Computed values

With r2SCAN+rVV10, we obtain for initially pristine wurtzite ZnO(10$\bar{1}$0) with HBr adsorbed at 8.9 nm⁻² (cell area 1.34 nm²) (remark: a rebuilt layer, which a real surface needn't reach; from a provisional projection) a baseline mean ICOHP per surviving O–Zn back bond, prior to modification, surface O that goes on to bond 1 added H of -2.32 eV and a mean ICOHP per intact O–Zn back bond in the modified surface, surface O carrying 1 added H of -1.88 eV.